DFT results

With r2SCAN meta-GGA, we obtain for monoclinic Al4Ga6AsN3P6 (space group C2) an effective mass of electrons of 0.19 m0.
Calculations on a sheet of GeC (space group P2/m) (1 layer) with PET-OMat-S+D3(BJ) (machine-learned potential) yield a cleavage energy Ecl of 0.39 J m⁻².
Calculations on a substitutional Cr impurity at the Pd site in trigonal palladium ditelluride (space group P-3m1) (1 in 9) with HSE06 hybrid DFT yield a substitution energy E_sub of 0.13 eV.
Calculations on neutral As on the In site (site 2 of 3) in trigonal Al3In3P2As4 (space group P3m1) (48-atom cell, from the pure elements) with SevenNet-l3i5 (machine-learned potential) yield a ΔEf of 0.93 eV.